DFT results

tetragonal Bi2 O2 Te1 [#139], H-for-O substitution (H_{O}), H doping level: 25% by DFT (LDA) (remark: doubtful: the average over energy may be far from the value at the Fermi level itself, and can even change the other way) -> DOS within ~0.4 eV of EF 0.337 states/eV per atom
rhombohedral Ca1 I2 [#166], 2D form, layer number N = 1 by PBEsol+D3(BJ) -> E_vac − E_CBM 2.8 eV
hexagonal Mg1 Pb1 S1 Se1 [#187] by SevenNet-0 (machine-learned potential) -> volume 24 Å³ per atom
1T-HfS2 by HSE06+D3(BJ) -> theoretical maximum bandgap in the neighbourhood of the Fermi energy 1.553 eV, theoretical energy gap between occupied and unoccupied states 1.553 eV; vs experimental value: band gap 1.96 eV
(10-11) rhombohedral Rh3 Sn4 surface [#166], slab thickness = 3.5 Å by DFT-PBEsol -> E_surf 1.0 J m⁻²
Ba2AuO2Br [R-3m], (11-20) surface, 8.6 Å film by DFT-PBEsol -> E_surf 0.5 J m⁻²
cubic Mg1 Pt7 [#225], Fe-for-Pt substitution (Fe_{Pt}) (next to 12 Pt), Fe doping level: 14.3% by DFT (LDA) -> DOS within ~0.4 eV of EF 0.858 states/eV per atom, spin polarization near EF -12.65 %, net spin magnetization integrated over the cell 3.886 Bohr magnetons, largest local magnetic moment (spin contribution) 3.111 Bohr magnetons
orthorhombic Fe2 Hf1 O6 Pb1 [#31] by DFT-r2SCAN (remark: not the ground state) -> E_f -2.1 eV atom⁻¹
triclinic ordered InP0.75Sb0.25 [#1], neutral In vacancy (V_{In}) (site 2 of 4), 32-atom supercell, referenced to the pure elements by MS-PBEl (remark: doubtful: it includes the strain energy of another functional's geometry) -> defect formation enthalpy ΔHf 2.1 eV
monoclinic Ag1 Au2 Bi2 Fr1 K2 [#12] by DFT-r2SCAN -> theoretical band gap 1.0 eV
(100) orthorhombic Be1 S1 Se2 Zn2 surface [#44], slab thickness = 5.7 Å by DFT-r2SCAN -> E_surf 0.5 J m⁻²
(100) monoclinic Ag2 Ga1 Zn8 surface [#12], slab thickness = 6.7 Å by DFT-PBEsol -> work function φ 4.5 eV
orthorhombic Al1 La3 Mg1 [#63] by PET-OMat-S (machine-learned potential) -> E_f -0.2 eV atom⁻¹
ZrInAl2 [I-4m2] by DFT-r2SCAN -> E_f -0.4 eV atom⁻¹
MoVSe2Te2 [Pm], sheet, 3 layers by optB86b-vdW -> total magnetic moment per atom 0.1 μ_B/atom
YScAgCu [F-43m] by DFT-PBEsol -> VRH Poisson's ratio 0.340, longitudinal wave speed cL in a polycrystal 4.438 km/s, transverse acoustic velocity vT in polycrystalline form 2.187 km/s, θD^el 269.9 K
(001) tetragonal Al2 Co1 Ni2 surface [#139], slab thickness = 21.5 Å by HISS -> theoretical band gap 0.0 eV
tetragonal Au2 Cu1 In2 Sn1 [#115], Zn-for-Cu substitution (Zn_{Cu}), substituted fraction x = 1/4 by DFT-r2SCAN -> cell length a 4.563 Å, c 6.387 Å, mean distance between the dopant and its 4 nearest neighbours 2.713 Å, per-atom volume change ΔV/V0 0.625 %
(10-10) hexagonal Al1 C1 Ta1 Zr1 surface [#186], slab thickness = 10.9 Å by HSE12s (remark: doubtful: it includes the strain energy of another functional's geometry) -> E_surf 2.9 J m⁻²
orthorhombic Mo1 Nb2 S8 Ta1 [#25], neutral S vacancy (V_{S}) (site 1 of 4), 24-atom supercell by rVV10 (remark: doubtful: the average over energy may be far from the value at the Fermi level itself, and can even change the other way) -> DOS within ~0.4 eV of EF 0.580 states/eV per atom
cubic Pd1 Sn2 [#225], neutral Sn vacancy (V_{Sn}), Pd-rich case, periodic cell with 24 atoms by DFT-HSE06 (remark: doubtful: it includes the strain energy of another functional's geometry) -> defect formation enthalpy ΔHf 0.3 eV
monoclinic F5 Mn1 Sc1 [#15], neutral F vacancy (V_{F}) (site 1 of 3), 28-atom supercell by DFT-HSE06 -> theoretical maximum bandgap in the neighbourhood of the Fermi energy 2.246 eV, theoretical energy gap between occupied and unoccupied states 2.246 eV, net spin magnetization integrated over the cell 19 Bohr magnetons, largest local magnetic moment (spin contribution) 4.379 Bohr magnetons
(010) orthorhombic Al1 La2 Si1 surface [#26], slab thickness = 18.2 Å by r2SCAN+rVV10+SOC -> work function φ 3.4 eV
monoclinic Ga1 Ge1 Mg2 [#11] by DFT-HSE06 -> DOS within ~0.4 eV of EF 0.196 states/eV per atom
tetragonal Mn1 Mo1 Sc2 [#99] by PET-OMat-S (machine-learned potential) -> compression modulus 83 GPa
orthorhombic Ba5 F2 N4 Ta1 [#38], neutral Ba vacancy (V_{Ba}) (4-fold site), 36-atom supercell, referenced to the pure elements by PET-MAD-S 1.6 (machine-learned potential) -> defect formation enthalpy ΔHf 0.4 eV
tetragonal Cr2 Cu1 Te4 [#141], Fe-for-Cu substitution (Fe_{Cu}), substituted fraction x = 1/4 by DFT-r2SCAN -> cell length a 7.959 Å, c 11.24 Å, mean distance between the dopant and its 4 nearest neighbours 2.586 Å, per-atom volume change ΔV/V0 1.272 %
trigonal P2 Ti1 W1 [#164], Zr-for-W substitution (Zr_{W}), substituted fraction x = 1/9 by DFT-PBEsol -> substitution energy -1.2 eV
tetragonal Li2 Rb1 Sb1 Se4 [#121] by DFT-HSE06 -> theoretical maximum bandgap in the neighbourhood of the Fermi energy 2.319 eV, theoretical energy gap between occupied and unoccupied states 2.319 eV
cubic F3 Lu1 [#221], O-for-F substitution (O_{F}), substituted fraction x = 1/24 by DFT-r2SCAN -> substitution energy 4.5 eV
(100) orthorhombic C1 Hf1 N2 Nb3 surface [#44], slab thickness = 11.0 Å by N12 -> DOS within ~0.2 eV of EF 0.530 states/eV per atom
Ti2MnSe6 [C2/m] by DFT-HSE06 (remark: doubtful: it includes the strain energy of another functional's geometry) -> E_f -1.0 eV atom⁻¹